CaPd₂Zn₃ (#63) was studied in DFT (r2SCAN), where its mean atoms-in-molecules (AIM) charge on Ca equals 1.43 e, its mean atoms-in-molecules (AIM) charge on Pd equals -0.82 e and its mean atoms-in-molecules (AIM) charge on Zn equals 0.07 e.